Computed values

Within r2SCAN+rVV10//rev-vdW-DF2, H2O adsorbed on Rh(111) precovered with 7.9 O per nm² (1.01 nm² cell) (remark: the same calculation in rev-vdW-DF2 missed its lab check on clean surfaces; the layer rearranges into a higher form than its reference, and a lower one may exist; the search may have missed a lower arrangement of the layer; the slab's lower magnetic state isn't used) is found to have an E<sub>ad</sub> (negative = bound) of -0.60 eV and an adsorption energy difference from the bare surface (positive if weaker) of 0.05 eV.